Computed values

CuPt-ordered InGaAs₂ (112̄0) surface, d_slab = 4.2 Å
functional: GGA-PBEsol
electron affinity: 3.65 eV

BN (P-6m2), sheet, 1 layer
functional: rev-vdW-DF2
electron affinity: 1.68 eV
measured: BN (cubic, F-43m): electron affinity = -0.3 eV

Cd₂Zn₃S₅ (112̄0) surface (R3m, No. 160), d_slab = 4.0 Å
functional: rev-vdW-DF2
electron affinity: 3.91 eV

MoSeTe (Cm, No. 8), nanosheet, 3-layer slab
functional: r²SCAN+rVV10
remark: doubtful
electron affinity: 3.90 eV

theta-aluminium oxide (100) surface, d_slab = 17.2 Å
functional: GGA-PBEsol
electron affinity: 2.52 eV
measured: Al2O3 (amorphous): electron affinity = 3 eV

wurtzite CdTe (P63mc), (11-20) surface, 6.9 Å film
functional: optB88-vdW
electron affinity: 3.86 eV
measured: CdTe (F-43m): electron affinity = 4.28 eV (p-type)

In₄Se₃S (C2/m, No. 12), nanosheet, 1L
functional: HSE06@PBE
remark: doubtful
electron affinity: 4.15 eV

Sb₂SeTe₂ (R3m, No. 160), nanosheet, 2-layer slab
functional: PBE+D3(BJ)
remark: doubtful
electron affinity: 4.09 eV